Computed values

| Formula | Symmetry | Functional | Bulk modulus B [GPa] |
|---|---|---|---|
| Mn2LuSi2 | I4/mmm | r2SCAN | 134 |